GW (G₀W₀@HSE06) predicts that lithium terbium telluride (Li3TbTe3) (R-3, no. 148) (remark: 4f levels left out) has a calculated Eg of 3.26 eV.